Within HSE, Ca on Al's site next to interstitial Cu in alpha-Al2O3 (R-3c) (charge +2, spin 1, about C1 symmetry, nucleus: Ca with 6 O at 2.05 to 2.33 Å, part of the defect, 3.88 Å from the atom with the most spin) is found to have a ⁴³Ca nuclear quadrupole coupling constant of -4.45 MHz, an EFG asymmetry parameter η of 0.23, a N↑ − N↓ in the atom's Voronoi cell of 0.002 electrons, a l = 1 component of the spin population in the atom's PAW sphere of 0.001 electrons and a d-orbital spin population in the atom's PAW sphere of 0.001 electrons.
Substitutional Ca on the Ga site next to substitutional Li on the Ga site (CaGa–LiGa) in beta-Ga2O3 (C2/m) (charge -2, spin 1/2, on the Ga site with 4 O at a mean 1.84 Å and the Ga site with 6 O at a mean 2.00 Å, about C1 symmetry, nucleus: Ca with 6 O at 2.15 to 2.36 Å, part of the defect, 2.28 Å from the atom with the most spin) was studied in PBEsol on HSE06 geometries, where its ⁴³Ca nuclear quadrupole coupling constant equals -3.41 MHz and its N↑ − N↓ in the atom's Voronoi cell equals -0.001 electrons.
Within PBEsol on HSE06 geometries, substitutional Ca on the Ga site next to substitutional Mn on the Ga site (CaGa–MnGa) in wurtzite GaN (charge -1, spin 2, about Cs symmetry, nucleus: Ca with 4 N at 2.22 to 2.26 Å, part of the defect, 3.15 Å from the atom with the most spin) is found to have a ⁴³Ca nuclear quadrupole coupling constant of -0.84 MHz and a N↑ − N↓ in the atom's Voronoi cell of 0.008 electrons.